Simulation summary

According to BEEF-vdW, the V_C^0 defect (site 2 of 3) in rhombohedral ordered Ta0.2Nb0.8C (R-3m, #166) (40-site supercell, all Δμ = 0 relative to the elemental phases) (remark: doubtful: it includes the strain energy of another functional's geometry) has a formation energy of 0.26 eV.
According to MS1, the V_Ti^0 defect (site 2 of 2) in hexagonal ordered Ti2Ga0.5Al0.5N (P-6m2, #187) (32-site supercell, all Δμ = 0 relative to the elemental phases) (remark: doubtful: it includes the strain energy of another functional's geometry) has a formation energy of 3.29 eV.
According to PET-OMat-S (machine-learned potential), the V_Ni^0 defect (10-fold site) in monoclinic YFe4Ni8 (C2/m, #12) (26-site supercell, all Δμ = 0 relative to the elemental phases) has a formation energy of 1.44 eV.
At the GGA-PBEsol level, the V_Al^0 defect (site 2 of 2) in tetragonal TiTaRu4Al2 (P4/mmm, #123) (32-site supercell, all Δμ = 0 relative to the elemental phases) shows a formation energy of 5.14 eV.